Simulation summary

Ba3OSc in Pm-3m, No. 221 | WC | bulk modulus B: 35 GPa